crystal	symmetry	case	functional	result
Mg2Rh	P-3m1, trigonal	-	DFT (PBEsol)	formation energy -0.3 eV/atom
rubidium orthovanadate	P-43m, cubic	-	DFT (PBEsol)	calculated band gap 2.6 eV
Na2LaTlI6	R3	at 3 GPa	r²SCAN+D4	volume 37 Å³/atom
CdRhNiIn	F-43m	-	rMS-RPBEl	volume 16 Å³/atom
Al4NPAs2	P-42m, tetragonal	under biaxial strain of +1% in the (001) plane	r2SCAN meta-GGA	lowest optical phonon at the zone centre (negative if imaginary) 120.3 cm⁻¹
WCuSe2	P63mc	-	r2SCAN meta-GGA	density 9.393 g/cm³; mean distance to the nearest neighbour 2.465 Å; lattice constant a 3.306 Å; lattice constant c 15.14 Å; mean distance from the W site to its 7 nearest neighbours 2.671 Å
TiCrN2	P4/mmm	-	HSE06 hybrid DFT	volume 9 Å³/atom
Ti2CuAl9	P-3m1	-	DFT (PBEsol)	volume 15 Å³/atom